Calculated properties

According to HSE06 ΔSCF on r2SCAN+rVV10 geometries, a surface Zr atom (bonded to 3 O and 4 F; 2.3 Å below the surface's top heavy atom; one of 3 alike) of fluorinated (-111) facet of m-ZrO2 (θ_F = 18.0 nm⁻²) (remark: its lab check passed, but had no case like this; the surface is metastable, as it has a lower form; less sure for a transition metal in a compound) has a Zr 3d5/2 core-level shift with respect to the substrate line of 0.92 eV.